First-principles data

Within r²SCAN, Sc2NiPdGa4 (space group Amm2) is found to have a density of states at the Fermi level of 0.39 per eV per atom.
YBCO (Ba2YCu3O7) was studied in r²SCAN, where its σ_abs/V for a small spherical nanoparticle in water at λ = 400–700 nm equals 21 μm²/μm³ and its σ_abs/V for a small spherical nanoparticle in water at λ = 700–1350 nm equals 13 μm²/μm³.
Within r²SCAN, NiAuAs4 (nickel gold arsenide) (space group #14) is found to have an average Bader charge of Ni of 0.13 e, an average Bader charge of Au of -0.28 e and an average Bader charge of As of 0.04 e.
YGaS3 (yttrium gallium sulfide) (space group #40) was studied in r2SCAN+rVV10, where its conduction-band effective mass along a equals 0.26 m0 and its electron m* (∥ c) equals 0.98 m0.
Within r²SCAN, LaScPd2 intermetallic (space group #123) is found to have a Sc quadrupolar coupling constant CQ (absolute value) of 10.8 MHz, a highest zero-field quadrupole resonance frequency of the Sc nuclei of 2.31 MHz, a principal component of the electric field gradient at the palladium site of -1.75 ×10²¹ V/m², a Pd quadrupolar asymmetry parameter ηQ of 0.00, a Pd quadrupolar coupling constant CQ (absolute value) of 27.9 MHz and a highest zero-field quadrupole resonance frequency of the Pd nuclei of 8.36 MHz.
Ag5AsS5 (space group #12) was studied in HSE06, where its calculated band-gap energy equals 0.00 eV.
Within r²SCAN, Ba2Ag3Al5 intermetallic (space group #72) is found to have a 450 nm reflectance of 49 %, a 550 nm reflectance of 51 %, a 633 nm reflectance of 60 % and a 650 nm reflectance of 61 %.
Rb2NaEuF6 (rubidium sodium europium fluoride) (space group #87) was studied in r²SCAN, where its F 2p orbital occupancy per atom equals 5.7 and its F 2p-band center vs. VBM (occupied states) equals -2.68 eV.